Computed values

compound  space group  case  functional  remark  highest phonon wavenumber at q = 0 (without LO–TO splitting) [cm-1]
ZrWSe3Te  P3m1  under 4 GPa pressure  rVV10  without LO-TO splitting  285